Simulation summary

DD-RSH-CAM run on fluorite CaF2, point defect Cr_i (remark: a lower state may be missing; this method missed its lab check on levels) finished: emission FWHM at 300 K for electron capture in charge state +3 = 1.11 eV